Q: What does harmonic transition-state theory on RPBE//rev-vdW-DF2 give for Hf(HBr)NBr2(a) → HfNBr2(a) + HBr(a), HfN(100), Hf/N termination (remark: freeing the products takes more than this barrier; a reactant or product has no intact minimum)?
A: The log10(kf/s⁻¹) at 200 °C is 12.1, the log10(kf/s⁻¹) at 300 °C is 12.1 and the log10(kf/s⁻¹) at 400 °C is 12.2.

Q: What does one-shot HSE06 on r2SCAN+rVV10 orbitals and geometries give for an unsupported (001) nanosheet comprising 6 cationic layers of m-Hf0.5Zr0.5O2 (P21/c) (Hf and Zr planes in alternation, 2×1 cell, bare slab, 1 Mg substituted for Hf and 1 O vacancy per 53 Å² cell, dopants at mid-thickness) (remark: not checked against measurements; the k-mesh can miss a band edge)?
A: The IP (face with the higher vacuum level prior to doping) is 8.89 eV, the IP (face with the lower vacuum level prior to doping) is 8.11 eV, the χ at the face whose vacuum level was higher before doping is 3.57 eV, the electron affinity at the face with the lower vacuum level before doping is 2.79 eV and the calculated energy band gap (counting any surface states) is 5.32 eV.